Simulation summary

Crystal, System, Functional, Remark, "ΔE_seg for the most stable segregation site, bulk Mo substitutional reference (negative = attractive) [eV]"
P at the Σ11 (332)[1-10] symmetric tilt grain boundary in bcc Mo, 1 solute atom per 0.93 nm², DFT (PBEsol), the same calculation in r2SCAN missed its lab check, -1.20